{"compound": "Mg2Ge", "space_group": "P31m", "system": "neutral Ge vacancy (site 2 of 2), 27-atom cell, Ge-rich", "method": "rev-vdW-DF2", "remark": "doubtful: it includes the strain energy of another functional's geometry", "formation energy [eV]": 1.60}
{"compound": "InGa3Sb4", "space_group": "Pmm2", "system": "neutral Sb vacancy (next to 4 Ga), 32-atom cell, from the pure elements", "method": "MACE-MPA-0 (machine-learned potential)", "remark": "doubtful", "formation energy [eV]": 2.50}